formula  space group  case  method  result  experimental value
hexagonal La2O3  #164  +1% (0001) biaxial strain  PBE  softest optical mode frequency at q = 0 (negative if unstable) 97.65 cm⁻¹; ⟨ε_∞⟩ 4.766  unstrained La2O3 (P-3m1): electronic permittivity 4 (refractive index squared)
HfNbN2  #123  -  MACE-MPA-0 (machine-learned potential)  softest optical mode frequency at q = 0 (negative if unstable) 28.33 cm⁻¹  -
CdHfBr6  R3  -  PBE+D3(BJ)  softest optical mode frequency at q = 0 (negative if unstable) 37.01 cm⁻¹; ⟨ε_∞⟩ 4.168; zero-frequency electronic refractive index (directional average) 2.042; Δn (n_e − n_o) -0.172  -
InTe  I4/mcm  -  r2SCAN  softest optical mode frequency at q = 0 (negative if unstable) -31.53 cm⁻¹  -
Bi2S3  -  2D sheet  LDA  softest optical mode frequency at q = 0 (negative if unstable) 34.84 cm⁻¹  -
AlGaO3  Cm  -  MACE-MPA-0+D3(BJ) (machine-learned potential)  softest optical mode frequency at q = 0 (negative if unstable) 121.7 cm⁻¹  -
B20 CoSi  -  +2% axial strain along [001] at fixed cross-section  MACE-MPA-0 (machine-learned potential)  softest optical mode frequency at q = 0 (negative if unstable) 159.3 cm⁻¹  -
HAuO2  #31  -  PBE  softest optical mode frequency at q = 0 (negative if unstable) 14.76 cm⁻¹  -
LuGa3Te4  #97  -  PET-OMat-S (machine-learned potential)  softest optical mode frequency at q = 0 (negative if unstable) -70.81 cm⁻¹  -
MgHgZn3S5  #160  -  PW91  softest optical mode frequency at q = 0 (negative if unstable) 25.02 cm⁻¹  -
ordered Mg0.5Zn0.5O  #166  -1% (0001) biaxial strain  PBE  softest optical mode frequency at q = 0 (negative if unstable) 156.2 cm⁻¹; ⟨ε_∞⟩ 4.029; zero-frequency electronic refractive index (directional average) 2.007; Δn (n_e − n_o) -0.007  -
CaCdCl4  -  2D sheet  PBEsol  softest optical mode frequency at q = 0 (negative if unstable) 53.99 cm⁻¹  -
ordered CsBr0.5I0.5  #123  -  LDA  softest optical mode frequency at q = 0 (negative if unstable) 50.27 cm⁻¹  -
La2Al3Pb  #25  -  PBEsol  softest optical mode frequency at q = 0 (negative if unstable) 19.95 cm⁻¹  -
WO3  Pm-3m  -0.8% biaxial strain in the (110) plane  PBE+rVV10L  softest optical mode frequency at q = 0 (negative if unstable) -274.9 cm⁻¹  -
W4Ag  #139  -  PET-OMat-S (machine-learned potential)  softest optical mode frequency at q = 0 (negative if unstable) 92.93 cm⁻¹  -
Sn2CdSeTe2  P3m1  on the lattice of Sn2GeSeTe2  PBE  softest optical mode frequency at q = 0 (negative if unstable) 42.48 cm⁻¹  -
K3Ca2SbO6  #70  -  MACE-MPA-0+D3(BJ) (machine-learned potential)  softest optical mode frequency at q = 0 (negative if unstable) 83.75 cm⁻¹  -
Ru2P  P-62m  -  SevenNet-l3i5 (machine-learned potential)  softest optical mode frequency at q = 0 (negative if unstable) -59.40 cm⁻¹  -
ordered In0.5Ga0.5S  -  2D sheet, cell parameters taken from InGaSe2  r2SCAN  softest optical mode frequency at q = 0 (negative if unstable) 58.02 cm⁻¹  -
As2S3  #12  cell parameters taken from As2Se3  PET-OMAD-S+D3(BJ) (machine-learned potential)  softest optical mode frequency at q = 0 (negative if unstable) 49.50 cm⁻¹  -
Li2SrTa2O7  #139  +2.4% (001) biaxial strain  r2SCAN  softest optical mode frequency at q = 0 (negative if unstable) -82.37 cm⁻¹  -
wurtzite Si0.5Ge0.5  -  +1.2% (0001) biaxial strain  PBEsol  softest optical mode frequency at q = 0 (negative if unstable) 64.97 cm⁻¹  -
ordered Ta0.25Nb0.75P  #5  -  PBEsol  softest optical mode frequency at q = 0 (negative if unstable) 140.9 cm⁻¹  -